Calculated properties

1. La2ScAlO6 [R-3, No. 148]: PBE (remark: doubtful: it includes the strain energy of another functional's geometry) E_mix (ref. LaAlO3 and LaScO3, both R-3c) 6.936 meV atom⁻¹